Calculated properties

## wurtzite AlN, B substitutional on Al complexed with a Ca substitutional on Al, charge 0, spin 1/2, about Cs symmetry, nucleus: Al with 4 N at 1.87 to 1.92 Å, 1.92 Å from the atom with the most spin
r2SCAN on HSE06 geometries results
quadrupole coupling eQVzz/h of ²⁷Al: 4.90 MHz
net spin on the atom (in its Voronoi cell): 0.000 electrons